formula  symmetry  functional  result
Be4MoPa  P-6m2  rev-vdW-DF2  magnetic moment per atom 0.00 μ_B/atom
ClO6OsSr4  P4/mmm  r2SCAN+rVV10  formation energy from the elements -2.41 eV atom⁻¹
O4PbTa  C2  r2SCAN+rVV10  formation energy from the elements -2.23 eV atom⁻¹
Au2Pt2S3  I4_1/amd  r2SCAN+rVV10  formation energy from the elements -0.30 eV atom⁻¹